RhSn2 [I4/mcm], Cr substituting for Rh, 1 in 8 | hybrid DFT (HSE06) | electronic DOS in a window of about ±0.4 eV centered on the Fermi energy 0.316 states/eV per atom | spin polarization near the Fermi level -8.82 % | maximum site-projected spin moment 3.648 Bohr magnetons
Ti4MnCu [P4/mmm, no. 123] | hybrid DFT (HSE06) | electronic DOS in a window of about ±0.4 eV centered on the Fermi energy 0.721 states/eV per atom
WSiC2 [R3m, no. 160], germanium-for-carbon substitution (GeC) (site 3 of 8), x_Ge = 12.5% | DFT (PBEsol) | electronic DOS in a window of about ±0.4 eV centered on the Fermi energy 0.444 states/eV per atom
Hf3Si2 [P4/mbm, no. 127] | mBEEF | electronic DOS in a window of about ±0.4 eV centered on the Fermi energy 0.649 states/eV per atom
Ti6PdSn [Pm-3], neutral Sn-on-Ti antisite, 32-atom cell | DFT (PBEsol) | electronic DOS in a window of about ±0.4 eV centered on the Fermi energy 1.159 states/eV per atom
CuMn2Se4 [Fd-3m, no. 227], neutral manganese-on-copper antisite (MnCu), 28 atoms per supercell | DFT (PBEsol) | electronic DOS in a window of about ±0.4 eV centered on the Fermi energy 0.727 states/eV per atom | spin polarization near the Fermi level -43.87 % | net magnetic moment of the simulation cell (spin only) 24.17 Bohr magnetons | maximum site-projected spin moment 3.522 Bohr magnetons
TiNb2 [I4/mmm], Zr substituting for Ti, 1 in 9 | DFT (PBEsol) | electronic DOS in a window of about ±0.4 eV centered on the Fermi energy 1.536 states/eV per atom
Si3CGe2 [Cm, no. 8], neutral interstitial germanium (Ge(i)), 36 atoms per supercell | DFT (LDA) | electronic DOS in a window of about ±0.4 eV centered on the Fermi energy 0.104 states/eV per atom
SnGeSi4 [P3m1, no. 156] | DFT (r2SCAN) | electronic DOS in a window of about ±0.4 eV centered on the Fermi energy 0.064 states/eV per atom
Ti3Ga [Pm-3n, no. 223], germanium-for-gallium substitution (GeGa), 1 of 8 replaced | HSEsol | electronic DOS in a window of about ±0.4 eV centered on the Fermi energy 0.935 states/eV per atom
MgNi2AsO6 [R3, no. 146], palladium-for-nickel substitution (PdNi) (site 2 of 2), 1 of 8 replaced | DFT (PBEsol) | electronic DOS in a window of about ±0.4 eV centered on the Fermi energy 0.232 states/eV per atom | spin polarization near the Fermi level 49.69 % | net magnetic moment of the simulation cell (spin only) 11.99 Bohr magnetons | maximum site-projected spin moment 1.386 Bohr magnetons
Y3Fe2Co6Ni [C2/m, no. 12] | DFT (r2SCAN) | electronic DOS in a window of about ±0.4 eV centered on the Fermi energy 0.813 states/eV per atom | spin polarization near the Fermi level -50.26 % | maximum site-projected spin moment 2.850 Bohr magnetons
Mg2NiAu4 [I4/mmm] | hybrid DFT (HSE06) | electronic DOS in a window of about ±0.4 eV centered on the Fermi energy 0.250 states/eV per atom
BaPtPd2Ga4 [R-3m, no. 166], neutral nitrogen in an interstitial position (N(i)), 32 atoms per supercell | hybrid DFT (HSE06) | electronic DOS in a window of about ±0.4 eV centered on the Fermi energy 0.297 states/eV per atom
Ti4TaV3C4 [R3m] | OFR2 | electronic DOS in a window of about ±0.4 eV centered on the Fermi energy 0.796 states/eV per atom
Ca2MgZn3 [P63/mmc], Ag substituting for Mg, 1 in 6 | DFT (LDA) | electronic DOS in a window of about ±0.4 eV centered on the Fermi energy 0.542 states/eV per atom
BaMgCuAs2 [I-4m2], neutral Cu vacancy, 25-atom cell | DFT (PBEsol) | electronic DOS in a window of about ±0.4 eV centered on the Fermi energy 0.484 states/eV per atom
InB4P5 [Imm2, no. 44], silicon-for-indium substitution (SiIn), 1 of 5 replaced | DFT (PBEsol) (remark: doubtful: it relaxed to a cell whose proportions differ from the given one's by over 8%) | electronic DOS in a window of about ±0.4 eV centered on the Fermi energy 0.110 states/eV per atom
LaRuPd2Al4 [R-3m, no. 166], neutral aluminum-on-lanthanum antisite (AlLa), 32 atoms per supercell | rMS-RPBEl | electronic DOS in a window of about ±0.4 eV centered on the Fermi energy 0.427 states/eV per atom
Co6BSi2 [P-62m, no. 189] | DFT (LDA) | electronic DOS in a window of about ±0.4 eV centered on the Fermi energy 1.154 states/eV per atom | spin polarization near the Fermi level -27.07 % | maximum site-projected spin moment 0.660 Bohr magnetons
Sr2Au4AgGa3 [C222, no. 21], tin-for-gallium substitution (SnGa) (4-fold site), 1 of 9 replaced | DFT (r2SCAN) | electronic DOS in a window of about ±0.4 eV centered on the Fermi energy 0.399 states/eV per atom
Chevrel-phase YMo6S8, neutral yttrium-on-molybdenum antisite (YMo), 30 atoms per supercell | HSE03 (remark: doubtful: the average over energy may be far from the value at the Fermi level itself, and can even change the other way) | electronic DOS in a window of about ±0.4 eV centered on the Fermi energy 0.156 states/eV per atom
LaAu4Ga3 [P4/mmm, no. 123], aluminum-for-gallium substitution (AlGa) (5-fold site), 1 of 12 replaced | DFT (r2SCAN) | electronic DOS in a window of about ±0.4 eV centered on the Fermi energy 0.409 states/eV per atom
Cu2Ni3Ge2 [R-3m, no. 166], neutral hydrogen in an interstitial position (H(i)), 28 atoms per supercell | DFT (r2SCAN) | electronic DOS in a window of about ±0.4 eV centered on the Fermi energy 0.390 states/eV per atom